{"compound": "α-cristobalite SiO2(101) surface with 4.9 single silanol groups per nm²", "system": "surface O atom (bonded to Si, and to Si of the adsorbate; 0.3 Å below the adsorbate-free surface's top heavy atom) beside the adsorbed product of the step O-H* + SiH2(NHtBu)2 → O-SiH2(NHtBu)* + tBuNH2, coverage 0.61 per nm²", "method": "r2SCAN+rVV10", "remark": "the product may have lower forms", "bonded O–Si distance [Å]": 1.60, "distance from surface O to the bonded Si atom of the adsorbate [Å]": 1.62}